Calculated properties

Formula, Space group, System, Theory, Cubic anharmonic force as a percentage of the harmonic force at classical thermal displacements, Four-phonon percentage of the total scattering rate of heat-carrying phonons, Coherences' conductivity κ_C as a percentage of total lattice thermal conductivity
monoclinic Cd1 Cu2 Ge1 S2 Te2, C2, T = 300 K, r2SCAN meta-GGA, 22, 14, 2
monoclinic Fe1 Mn2 O6 Sb1, P2_1/c, T = 300 K, r2SCAN+U, 14, 23, 20